DFT results

Calculations on Sr vacancy in Ruddlesden-Popper SrLa2Al2O7 (space group I4/mmm) with DD-RSH-CAM yield a transition level above valence band (-1/-2) of 1.57 eV and a transition level below conduction band (-1/-2) of 4.07 eV.
With DFT-HSE06, we obtain for Se vacancy in MgZn3Se4 (space group I-42m) a transition level above valence band (+2/0) of 1.63 eV and a transition level below conduction band (+2/0) of 1.05 eV.
Calculations on a complex of gallium on the zirconium site and magnesium on the zirconium site in baddeleyite (ZrO2) with DFT-HSE06 (remark: the host may rearrange around Ga_Zr–Mg_Zr(0); the host may rearrange around Ga_Zr–Mg_Zr(-1)) yield a transition level above valence band (0/-1) of 0.96 eV and a transition level below conduction band (0/-1) of 4.25 eV.
Calculations on a selenium-on-tungsten antisite in orthorhombic ordered W0.5Mo0.5Se2 (space group Cmm2) with DD-RSH-CAM yield a transition level above valence band (0/-1) of 0.61 eV, a transition level below conduction band (0/-1) of 0.88 eV, a transition level above valence band (-1/-2) of 1.45 eV and a transition level below conduction band (-1/-2) of 0.04 eV.